DFT results

HSE run on Ba3Te2O9 in P63/mmc finished: calculated smallest direct gap = 4.49 eV
Boltzmann equation in r²SCAN+rVV10 run on pyrite-type MgTe2 in Pa-3, temperature: 300 finished: average lattice thermal conductivity at 300 K from the Boltzmann transport equation with r2SCAN = 4.40 W/(m K), 300 K lattice thermal conductivity (LTC) in the lowest-κ direction from r2SCAN Boltzmann transport calculations = 4.40 W/(m K), r2SCAN Boltzmann-transport lattice thermal conductivity anisotropy (highest/lowest direction) at 300 K = 1.00, mean phonon Γ/ω at 300 K (r2SCAN BTE) = 1.55 %, Wigner coherence term as a fraction of the total lattice thermal conductivity at 300 K (r2SCAN, Boltzmann transport) = 2.15 %